Within r2SCAN+rVV10, the reaction O-H* + HfCp(OMe)3 → O-Hf(C5H5)(OMe)2* + MeOH (HfCp(OMe)3 = (cyclopentadienyl)trimethoxohafnium) on amorphous Ta2O5 surface bearing 4.7 OH groups per nm² (1.27 nm² supercell) (remark: one patch of a glass that a learned potential made; the slab has a lower form) is found to have a qB(reacting H, TS) from Bader charge analysis of 0.64 e and a qB(reacting Hf, TS) from Bader charge analysis of 2.54 e.
The reaction O-H* + Ru(acac)2(CO)2 → O-Ru(acac)(CO)2* + Hacac (Ru(acac)2(CO)2 = bis(acetylacetonato)dicarbonylruthenium) at a full inhibitor layer of (dimethylamino)trimethylsilane (bound by SiMe3(NMe2) + H* → SiC3H9* + C2H7N; 2.8 per nm²), less one molecule per cell, on amorphous SiO2 surface bearing 4.1 OH groups per nm² (1.45 nm² supercell) was studied in r2SCAN+rVV10 (remark: one patch of a glass that a learned potential made; the slab has a lower form), where its qB(reacting H, TS) from Bader charge analysis equals 0.66 e and its qB(reacting Ru, TS) from Bader charge analysis equals 1.43 e.
Within r2SCAN+rVV10, the reaction [C4H12NSi]H* + Hf(NMe2)4 → [C4H12NSi]Hf(NMe2)3* + HNMe2 (Hf(NMe2)4 = tetrakis(dimethylamido)hafnium) at a full inhibitor layer of bis(dimethylamino)dimethylsilane (bound by SiMe2(NMe2)2 + 2 H* → SiC4H13N* + C2H7N; 2.0 per nm²), less one molecule per cell, on amorphous WO3 with 4.1 OH/nm² (model of the native oxide on W) (1.46 nm² supercell) (remark: one patch of a glass that a learned potential made) is found to have a qB(reacting H, TS) from Bader charge analysis of 0.46 e and a qB(reacting Hf, TS) from Bader charge analysis of 2.39 e.
Within r2SCAN+rVV10, the reaction CH3* + H* → CH4(g) (recombinative desorption) at two neighbouring top atoms (Ga-CH3 and Ga-H) on strained H/GaN(0001) (ε∥ = +3.0%, H-covered away from the active site) (0.75 ML H coverage, 1.11 nm² surface cell) is found to have a net charge of the reacting H atom from Bader analysis of the transition state of 0.08 e and a net charge of the reacting C atom from Bader analysis of the transition state of -0.43 e.
The etch step *OH + *OH → *O + H2O(g) (H2O forming from OH and a neighbouring OH; once the site has reacted with 2 HCl) on unmodified anatase TiO2(101) (1.16 nm² surface cell) was studied in r2SCAN+rVV10, where its Bader charge of the reacting H atom in the activated complex equals 0.64 e.
Within r2SCAN+rVV10, the reaction O-H* + HfCp(NMe2)3 → O-Hf(C5H5)(NMe2)2* + HNMe2 (HfCp(NMe2)3 = (cyclopentadienyl)tris(dimethylamido)hafnium) at a full inhibitor layer of 1,3-dimethylimidazol-2-ylidene (bound by IMe + H* → C5H9N2*; 0.8 per nm²) on amorphous HfO2 surface bearing 6.7 OH groups per nm² (1.19 nm² supercell) (remark: one patch of a glass that a learned potential made) is found to have a qB(reacting H, TS) from Bader charge analysis of 0.56 e, a qB(reacting Hf, TS) from Bader charge analysis of 2.46 e and a qB(reacting N, TS) from Bader charge analysis of -1.22 e.
Within r2SCAN+rVV10, the reaction C2H3O2* + H2O → AcOH + OH* at a full inhibitor layer of acetic acid (bound by AcOH + OH* → C2H3O2* + H2O; 4.5 per nm²) on hydroxylated m-ZrO2(-111) with 4.5 bridging OH/nm² (1.33 nm² supercell) (remark: the saddle may be that of another motion) is found to have a qB(reacting H, TS) from Bader charge analysis of 0.64 e.
Within r2SCAN+rVV10, the reaction N-H* + Ti(NMe2)4 → N-Ti(NMe2)3* + HNMe2 (first ligand exchange) on β-Si3N4(0001), surface coverage 6.0 NH2 nm⁻² and 6.0 NH nm⁻² (1.50 nm² surface cell) is found to have a net charge of the reacting H atom from Bader analysis of the transition state of 0.49 e and a net charge of the reacting Ti atom from Bader analysis of the transition state of 2.08 e.